Simulation summary

PtSSe (space group #186) by r2SCAN+rVV10 => compression modulus 49 GPa
VWGe4 (space group #12) by PET-MAD-S 1.6 (machine-learned potential) => mean atomic volume 14.7 A^3/atom
Tl2AsBi (space group #122) by SG4 => calculated band gap 0.00 eV
orthorhombic perovskite yttrium orthoscandate, -3% uniaxial strain along [001], other dimensions held by GW (G0W0@r2SCAN) => strong optical absorption onset E_onset at 10 μm⁻¹ 7.233 eV, reflectance at 589 nm 10.72 %, refractive index at a wavelength of 589 nm 1.973, optical extinction coefficient at a wavelength of 589 nm 0.000, refractive index at a wavelength of 193 nm 2.387, optical extinction coefficient at a wavelength of 193 nm 0.000
HfPdAu6 (space group #12), C2/m order with 50% unlike pairs by MACE-MPA-0 (machine-learned potential) => mean atomic volume 17.8 A^3/atom
potassium manganate(V) (space group #121) by PBEsol+SOC => magnetic moment 0.25 μB/atom
Ba2CoO2Cl2 (space group #139) by r2SCAN+rVV10 => magnetic moment 0.41 μB/atom
Y2MnNi4P3 (space group P-4m2) by PBEsol => electronic density of states near the Fermi level (within about 0.2 eV) 0.605 states/eV per atom, electron spin polarization in an energy window around E_F 0.40 %, polycrystalline shear modulus in the Voigt-Reuss-Hill approximation 73.68 GPa, modulus of elasticity (Hill average) 191.2 GPa, elastic tensor component C11 256.1 GPa, elastic tensor component C12 91.90 GPa
TaMo3Se3Te5 (space group #156) by LDA+SOC => electronic density of states near the Fermi level (within about 0.4 eV) 0.273 states/eV per atom
TiNb3S4Se4 (space group #156), at 3 GPa by r2SCAN+D3(BJ)-ATM => electronic density of states near the Fermi level (within about 0.4 eV) 0.360 states/eV per atom, electron spin polarization in an energy window around E_F -33.44 %, maximum local spin moment 0.524 Bohr magnetons
BeSiSb2 (space group Pmm2) by PBEsol => energy relative to the ordered I-42d structure 5.493 meV per atom
Co2Ag3Al2 (space group #12) by MACE-MPA-0 (machine-learned potential) => formation enthalpy -0.03 eV atom⁻¹